| crystal | symmetry | system | theory | remark | result |
|---|---|---|---|---|---|
| trigonal Cu2GaRuO4 | #164 | - | DFT (r2SCAN) | - | saturation magnetisation μ_0M_s 0.13 T |
| Pd3AgAu3 | P63/m | 197Au Mössbauer spectrum | DFT (r2SCAN) | - | Au quadrupole splitting -0.24 mm/s; electric field gradient Vzz at Au -2.08 ×10²¹ V/m²; Au-site field-gradient asymmetry parameter 0.77 |
| rhombohedral BiAlO3(11-20) with a monoclinic Bi2In4S9(001) overlayer | - | - | r²SCAN+rVV10 with HSE06 band edges | - | ΔEc (Bi2In4S9 relative to BiAlO3) -0.54 eV |
| tetragonal YOF | - | vanadium-for-Y substitution, under the most favorable growth conditions for the defect | r²SCAN with HSE06 band edges | - | ΔEf(q = +2) with the Fermi energy at the VBM -2.78 eV; ΔEf(q = +1) with the Fermi energy at the VBM -1.41 eV; ΔEf(q = 0) with the Fermi energy at the VBM 1.49 eV; ΔEf(q = -1) with the Fermi energy at the VBM 5.68 eV; ΔEf(q = -2) with the Fermi energy at the VBM 11.30 eV; ΔEf(q = -3) with the Fermi energy at the VBM 17.51 eV |
| Ta(110) on KBr(001) (rock salt structure) | - | - | r²SCAN+rVV10 | - | interfacial distance 3.04 angstrom |
| open-framework Si (Si24) | - | - | DFT (r2SCAN) | - | Froehlich coupling parameter of the electron polaron 0.021; Eb (electron polaron) 0.75 meV; polaronic electron mass 0.32 m0 |
| tetragonal ZrTa2Mn3 | #123 | - | r²SCAN with spin–orbit coupling | - | magnetocrystalline anisotropy energy per unit volume -0.12 MJ/m³; anisotropy energy E_ani -0.022 meV per magnetic atom |
| monoclinic Cu2MnSnTe2Se2 | #5 | - | r²SCAN+rVV10 | - | rms displacement u_rms of Se along [100] at T = 298 K 0.111 angstrom; square root of the b-axis mean-square displacement of Se at 298 K 0.115 angstrom; root-mean-square displacement of selenium along the c axis at 298 K 0.115 angstrom |
| tetragonal MnNi5Zn4 | #123 | - | r²SCAN with spin–orbit coupling | - | mL(Mn) with spins along the c direction 0.015 μ_B; Mn orbital magnetic moment (spin quantization axis along a) 0.014 μ_B |
| orthorhombic Ca5TaN4F2 | #38 | - | DFT (r2SCAN) | - | E_form -1.95 eV atom⁻¹ |
| rhombohedral MgIn2Se4 | #166 | - | HSE06 with spin–orbit coupling | - | undoped Seebeck coefficient at 600 K -855 μV/K |
| trigonal RhPt2 | #164 | - | DFT (r2SCAN) | - | electric field gradient Vzz at Pt 4.67 ×10²¹ V/m²; Pt-site field-gradient asymmetry parameter 0.00 |
| monoclinic RbHg2S2Br | #11 | - | r²SCAN+rVV10 | - | electric field gradient Vzz at Hg -70.1 ×10²¹ V/m²; Hg-site field-gradient asymmetry parameter 0.16 |
| amorphous HfSiO4 | - | interstitial Au, mean over sites | hybrid DFT (HSE06) | this method missed its lab check; a learned potential made the glass; often inside a band | vertical charge transition level above the VBM, charge +1 to +2 -0.43 eV; vertical charge transition level below the CBM, charge +1 to +2 6.39 eV |
| Y2Pt3Cu | P63/mmc | - | DFT (r2SCAN) | - | electric field gradient Vzz at Pt -22.9 ×10²¹ V/m²; Pt-site field-gradient asymmetry parameter 0.66 |
| rhombohedral Na4OsH6 | #167 | at a temperature of 300 K | DFT (r2SCAN) | - | thermal-conductivity-weighted median phonon lifetime 8.2 ps |
| tetragonal Fe2Pt9Au | #123 | - | r²SCAN with spin–orbit coupling | - | mL(Fe) with spins along the c direction 0.078 μ_B; mL(Au) with spins along the c direction 0.005 μ_B; Fe orbital moment for magnetization along [110] 0.074 μ_B; Au orbital moment for magnetization along [110] -0.001 μ_B |
| trigonal BiMgIO6 | #149 | - | DFT (r2SCAN) | - | widest phononic band gap 16 cm-1 |
| P-4m2 AlInAs2(100) [zincblende (110)] on Fd-3m Bi2Sn2O7(110) | - | - | r²SCAN+rVV10 with HSE06 band edges | - | ΔEc (AlInAs2 relative to Bi2Sn2O7) -0.36 eV |
| monoclinic NiPt2 | #12 | - | r²SCAN with spin–orbit coupling | - | μ_orb of Ni (spins ∥ [0.77 0 1]) 0.027 μ_B; m_orb(Ni) for M ∥ b -0.003 μ_B |
| rhombohedral Cu6MgS6 | #166 | - | DFT (r2SCAN) | - | Mg-site field-gradient asymmetry parameter 0.00 |
| trigonal CrV2Se4S2 | #156 | - | r²SCAN with spin–orbit coupling | - | Cr orbital magnetic moment (spin quantization axis along a) -0.011 μ_B |
| tetragonal MgIn9Ga2 | #123 | - | DFT (r2SCAN) | - | E above hull 71 meV per atom |
| triclinic C32H16GeI2N8 | #2 | - | r²SCAN+rVV10 shifted to the HSE06 gap | - | direct-transition absorption coefficient α(589 nm) 2.9 per μm; ideal PCE at 0.5 μm absorber thickness (direct transitions only) 27.6 % |